{"compound": "AlNbO4 (aluminum niobate)", "space_group": "F-43m, #216", "method": "DFT-r2SCAN", "energy relative to the C2/m structure [meV/atom]": 113.6}
{"compound": "corundum-type gallium oxide", "method": "DFT-PBEsol", "energy relative to the C2/m structure [meV/atom]": 7.17}
{"compound": "GaNbO4", "space_group": "I-4", "method": "optB88-vdW", "remark": "doubtful: it includes the strain energy of another functional's geometry", "energy relative to the C2/m structure [meV/atom]": 162.4}